{"compound": "YSc₃O₈", "space_group": "Cm", "method": "DFT-HSE06", "remark": "without LO-TO splitting", "highest optical phonon frequency at Γ [cm^-1]": 1033}
{"compound": "TiWGe", "space_group": "I4mm", "method": "optB88-vdW", "remark": "without LO-TO splitting", "highest optical phonon frequency at Γ [cm^-1]": 282}
{"compound": "LaYAl2", "space_group": "P4/mmm", "method": "DFT-PBEsol", "remark": "without LO-TO splitting", "highest optical phonon frequency at Γ [cm^-1]": 222}
{"compound": "B₅N₄Sb", "space_group": "I4̄m2", "method": "SevenNet-l3i5 (machine-learned potential)", "remark": "without LO-TO splitting", "highest optical phonon frequency at Γ [cm^-1]": 1096}
{"compound": "Y₃S₂", "space_group": "R3̄m", "method": "DFT-PBEsol", "remark": "without LO-TO splitting", "highest optical phonon frequency at Γ [cm^-1]": 305}
{"compound": "MgZn4Se3Te2", "space_group": "Cm", "method": "DFT-r2SCAN", "remark": "without LO-TO splitting", "highest optical phonon frequency at Γ [cm^-1]": 293}
{"compound": "Na₃VS₂Se₂", "space_group": "Fmm2", "method": "DFT-HSE06", "remark": "without LO-TO splitting", "highest optical phonon frequency at Γ [cm^-1]": 491}
{"compound": "KRbLaAsSe₄", "space_group": "P2/m", "method": "DFT-PBEsol", "remark": "without LO-TO splitting", "highest optical phonon frequency at Γ [cm^-1]": 189}